## zinc-blende gallium(III) arsenide in #216, Fe<sub>i</sub> center, charge +1, 3 unpaired electrons, no free-carrier scattering, 1e20 defects/cm³
PBEsol (partly with r2SCAN force constants) + T-matrix and Boltzmann transport results
remark: the same calculation in r2SCAN missed its lab check on dopants that give free carriers; the defect's scattering is probably a little low; leaves out scattering by the defect's spin or reorientation; rough, as an atom is too loosely held to be harmonic; sensitive to a small gap between the defect's levels
lattice thermal conductivity κ<sub>L</sub> at 200 K: 23.3 W m⁻¹ K⁻¹
lattice thermal conductivity κ<sub>L</sub> at 400 K: 14.1 W m⁻¹ K⁻¹
lattice thermal conductivity κ<sub>L</sub> at 600 K: 10.1 W m⁻¹ K⁻¹

## 4H-SiC in P63mc, Fe on Si's site, 4H polytype, hexagonal (h) Si site, charge -1, 5 unpaired electrons, no free-carrier scattering, 1e20 defects/cm³, averaged over directions
PBEsol (partly with r2SCAN force constants) + T-matrix and Boltzmann transport results
remark: the same calculation in r2SCAN missed its lab check on dopants that give free carriers; the defect's scattering is probably a little low; leaves out scattering by the defect's spin or reorientation
lattice thermal conductivity κ<sub>L</sub> at 200 K: 388 W m⁻¹ K⁻¹
lattice thermal conductivity κ<sub>L</sub> at 400 K: 154 W m⁻¹ K⁻¹
lattice thermal conductivity κ<sub>L</sub> at 600 K: 102 W m⁻¹ K⁻¹

## zinc-blende GeSi in F-43m, interstitial F, ordered model, charge -1, no free-carrier scattering, 1e20 defects/cm³
r2SCAN + T-matrix and Boltzmann transport results
remark: this method missed its lab check on dopants that give free carriers; the real, disordered material conducts heat much less well
lattice thermal conductivity κ<sub>L</sub> at 200 K: 125 W m⁻¹ K⁻¹
lattice thermal conductivity κ<sub>L</sub> at 400 K: 68.2 W m⁻¹ K⁻¹
lattice thermal conductivity κ<sub>L</sub> at 600 K: 47.6 W m⁻¹ K⁻¹

## periclase (magnesia), N<sub>O</sub> center, charge +1, 2 unpaired electrons, no free-carrier scattering, 1e20 defects/cm³
r2SCAN + T-matrix and Boltzmann transport results
remark: this method missed its lab check on dopants that give free carriers; the defect's scattering is probably a little low; leaves out scattering by the defect's spin or reorientation
lattice thermal conductivity κ<sub>L</sub> at 200 K: 58.2 W m⁻¹ K⁻¹
lattice thermal conductivity κ<sub>L</sub> at 400 K: 31.2 W m⁻¹ K⁻¹
lattice thermal conductivity κ<sub>L</sub> at 600 K: 20.8 W m⁻¹ K⁻¹

## alpha-Ga2O3 in R-3c, Mg on Ga's site, charge -1, no free-carrier scattering, 1e20 defects/cm³, averaged over directions
HSE06 (partly with r2SCAN force constants) + T-matrix and Boltzmann transport results
remark: the same calculation in r2SCAN missed its lab check on dopants that give free carriers; the defect's scattering is probably a little low
lattice thermal conductivity κ<sub>L</sub> at 200 K: 23.8 W m⁻¹ K⁻¹
lattice thermal conductivity κ<sub>L</sub> at 400 K: 10.3 W m⁻¹ K⁻¹
lattice thermal conductivity κ<sub>L</sub> at 600 K: 6.80 W m⁻¹ K⁻¹

## β-Si3N4 in P63/m, Ga on Si's site, charge -1, no free-carrier scattering, 1e20 defects/cm³, averaged over directions
r2SCAN + T-matrix and Boltzmann transport results
remark: this method missed its lab check on dopants that give free carriers; the defect's scattering is probably a little low; this method makes the pure crystal's conductivity far too high
lattice thermal conductivity κ<sub>L</sub> at 200 K: 138 W m⁻¹ K⁻¹
lattice thermal conductivity κ<sub>L</sub> at 400 K: 72.9 W m⁻¹ K⁻¹
lattice thermal conductivity κ<sub>L</sub> at 600 K: 51.5 W m⁻¹ K⁻¹

## zinc-blende InP in F-43m, As on In's site, neutral, 1e20 defects/cm³
r2SCAN + T-matrix and Boltzmann transport results
remark: this method missed its lab check
lattice thermal conductivity κ<sub>L</sub> at 200 K: 21.6 W m⁻¹ K⁻¹
lattice thermal conductivity κ<sub>L</sub> at 400 K: 13.5 W m⁻¹ K⁻¹
lattice thermal conductivity κ<sub>L</sub> at 600 K: 9.81 W m⁻¹ K⁻¹

## indium gallium zinc oxide in #160, Zr<sub>Zn</sub> center, ordered model, charge +2, no free-carrier scattering, 1e20 defects/cm³, averaged over directions
PBEsol (partly with r2SCAN force constants) + T-matrix and Boltzmann transport results
remark: the same calculation in r2SCAN missed its lab check on dopants that give free carriers; the defect's scattering is probably a little low; the real, disordered material conducts heat much less well
lattice thermal conductivity κ<sub>L</sub> at 200 K: 33.9 W m⁻¹ K⁻¹
lattice thermal conductivity κ<sub>L</sub> at 400 K: 14.8 W m⁻¹ K⁻¹
lattice thermal conductivity κ<sub>L</sub> at 600 K: 9.45 W m⁻¹ K⁻¹

## zinc-blende aluminum arsenide in #216, H<sub>i</sub> center, charge -1, no free-carrier scattering, 1e20 defects/cm³
HSE06 (partly with r2SCAN force constants) + T-matrix and Boltzmann transport results
remark: the same calculation in r2SCAN missed its lab check on dopants that give free carriers; the defect's scattering is probably a little low
lattice thermal conductivity κ<sub>L</sub> at 200 K: 57.3 W m⁻¹ K⁻¹
lattice thermal conductivity κ<sub>L</sub> at 400 K: 32.8 W m⁻¹ K⁻¹
lattice thermal conductivity κ<sub>L</sub> at 600 K: 23.5 W m⁻¹ K⁻¹

## hexagonal gallium(III) nitride, Er<sub>Ga</sub> center, neutral, 1e20 defects/cm³, averaged over directions
PBEsol (partly with r2SCAN force constants) + T-matrix and Boltzmann transport results
remark: the same calculation in r2SCAN missed its lab check; from a small supercell, whose images affect the defect strongly
lattice thermal conductivity κ<sub>L</sub> at 200 K: 128 W m⁻¹ K⁻¹
lattice thermal conductivity κ<sub>L</sub> at 400 K: 77.0 W m⁻¹ K⁻¹
lattice thermal conductivity κ<sub>L</sub> at 600 K: 56.5 W m⁻¹ K⁻¹

## BN in F-43m, Ni on B's site, neutral, 3 unpaired electrons, 1e20 defects/cm³
r2SCAN + T-matrix and Boltzmann transport results
remark: this method missed its lab check; leaves out scattering by the defect's spin or reorientation
lattice thermal conductivity κ<sub>L</sub> at 200 K: 554 W m⁻¹ K⁻¹
lattice thermal conductivity κ<sub>L</sub> at 400 K: 315 W m⁻¹ K⁻¹
lattice thermal conductivity κ<sub>L</sub> at 600 K: 264 W m⁻¹ K⁻¹

## diamond cubic silicon, B<sub>Si</sub> center, charge -1, no free-carrier scattering, 1e20 defects/cm³
HSE06 (partly with r2SCAN force constants) + T-matrix and Boltzmann transport results
remark: the same calculation in r2SCAN missed its lab check on dopants that give free carriers
lattice thermal conductivity κ<sub>L</sub> at 200 K: 229 W m⁻¹ K⁻¹
lattice thermal conductivity κ<sub>L</sub> at 400 K: 98.9 W m⁻¹ K⁻¹
lattice thermal conductivity κ<sub>L</sub> at 600 K: 63.7 W m⁻¹ K⁻¹